Simulation summary

C22H24N2O6 in P-1; r²SCAN+rVV10; formation energy per atom -0.30 eV/atom
Ag₂AlGeSe₄ in I4̄; r²SCAN+rVV10; formation energy per atom -0.37 eV/atom
CsNbRb₂Te₄ in I4̄2m; r²SCAN+rVV10; formation energy per atom -0.96 eV/atom
ReIr in P-6m2; r2SCAN meta-GGA; formation energy per atom -0.21 eV/atom
La2Au2As3 in C2/m; r2SCAN meta-GGA; formation energy per atom -1.04 eV/atom
K₃O₈TiV₂ in C2/m; r²SCAN+U; formation energy per atom -2.58 eV/atom
Al₅Ir₂ in Cccm; r2SCAN meta-GGA; formation energy per atom -0.76 eV/atom
Mo₃Nb₂ in I4/mmm; r2SCAN meta-GGA; formation energy per atom -0.13 eV/atom